Formula & Symmetry & Case & Functional & Result & measured \\
\hline
Pd2NiSn & Fm-3m & - & MACE-MPA-0 (machine-learned potential) & average volume per atom 15 A^3/atom & - \\
InCdF$_3$ & Pm$\bar{3}$m & - & vdW-DF-cx & harmonic mean of the directional hole effective masses 1.579 m0; polycrystalline shear modulus in the Voigt-Reuss-Hill approximation 23.35 GPa; Hill Young's modulus E$_H$ 63.62 GPa; elastic modulus C$_{11}$ 139.6 GPa; elastic modulus C$_{12}$ 45.68 GPa & - \\
InAl$_2$GaTeSe$_3$ & Cm & - & PET-OMat-S+D3(BJ) (machine-learned potential) & polycrystalline shear modulus in the Voigt-Reuss-Hill approximation 14.12 GPa; Hill Young's modulus E$_H$ 35.88 GPa; frequency of the highest optical mode at Γ in the computed cell 362.1 cm^-1; ΔE$_{mix}$ vs. Cm InGa$_3$TeSe$_3$ and Cm InAl$_3$TeSe$_3$ -14.27 meV per atom; ν (Hill average) 0.270 & - \\
ZnO (zinc monoxide) & P3m1 & (0001)-plane biaxial strain: +2.4%, cell clamped out of plane & DFT (LDA) & theoretical energy band gap 0.5 eV & unstrained ZnO (hexagonal, P63mc): band gap 3.35 eV \\